Simulation summary

GaO5SrW (C2/c) was studied in HSE06 hybrid DFT, where its density of states within about 0.4 eV of the Fermi level equals 0.205 states/eV per atom.

A neutral W-on-Ta antisite (W(Ta)) (6-fold site) in S3TaTeW (P1) (calculated in a cell of 24 atoms) was studied in HISS, where its density of states within about 0.4 eV of the Fermi level equals 0.276 states/eV per atom.

Within rVV10, GeTi2 (I4/mmm) is found to have a density of states within about 0.4 eV of the Fermi level of 0.961 states/eV per atom.

Pb substituting for Sn in RuCuSn4 (Fmmm) (1 in 16) was studied in SOGGA, where its density of states within about 0.4 eV of the Fermi level equals 0.395 states/eV per atom.

Within DFT (PBEsol), a Sn atom occupying a Ga lattice site (Sn(Ga)) in CoFeGaRh (F-43m) (site fraction 1/8) (remark: doubtful: the average over energy may be far from the value at the Fermi level itself, and can even change the other way) is found to have a density of states within about 0.4 eV of the Fermi level of 0.909 states/eV per atom and a spin polarisation near the Fermi level of -57.11 %.

Within r²SCAN+rVV10, a Ti atom occupying a W lattice site (Ti(W)) (next to 2 Mo, 4 Pt and 6 W) in ordered W1.5Mo1.5Pt (P4mm) (site fraction 1/12) is found to have a density of states within about 0.4 eV of the Fermi level of 0.795 states/eV per atom.

Pd substituting for Au (site 1 of 2) in Sr4Au3Bi (I4/mmm) (1 in 15) was studied in r²SCAN+rVV10, where its density of states within about 0.4 eV of the Fermi level equals 0.449 states/eV per atom.

Ba5Ga2SrZn6 (P1) (dopant pair: middle) was studied in HISS, where its density of states within about 0.4 eV of the Fermi level equals 0.677 states/eV per atom.

As3NbP3Ta5 (P3m1) was studied in HSE12s, where its density of states within about 0.4 eV of the Fermi level equals 0.139 states/eV per atom.

Hg substituting for Al in β1-Cu3Al (Fm-3m) (1 in 8) was studied in r2SCAN meta-GGA, where its density of states within about 0.4 eV of the Fermi level equals 0.261 states/eV per atom.

linzhiite (FeSi2) was studied in optB88-vdW, where its density of states within about 0.4 eV of the Fermi level equals 0.424 states/eV per atom.

Within r2SCAN meta-GGA, a neutral vacant Hf site (Va(Hf)) in a sheet of Hf2Se2Te4Ti (calculated in a cell of 27 atoms) (remark: doubtful: the average over energy may be far from the value at the Fermi level itself, and can even change the other way) is found to have a density of states within about 0.4 eV of the Fermi level of 0.247 states/eV per atom.

Within HSE03, a P atom occupying a C lattice site (P(C)) in AuCIrSr2 (P4/mmm) (site fraction 1/6) is found to have a density of states within about 0.4 eV of the Fermi level of 0.312 states/eV per atom.

An As atom occupying a N lattice site (As(N)) (site 1 of 4) in CHf4N4Zr (I4mm) (site fraction 1/20) was studied in TM, where its density of states within about 0.4 eV of the Fermi level equals 0.272 states/eV per atom.

Within DFT (PBEsol), a neutral Nb-on-Hf antisite (Nb(Hf)) (site 2 of 2) in Hf5N6Nb (R32) (calculated in a cell of 48 atoms) is found to have a density of states within about 0.4 eV of the Fermi level of 0.289 states/eV per atom.

A Si atom occupying a Ge lattice site (Si(Ge)) (3-fold site) in Ge3La2Pt2 (P21/m) (site fraction 1/12) was studied in HSE06 hybrid DFT, where its density of states within about 0.4 eV of the Fermi level equals 0.291 states/eV per atom.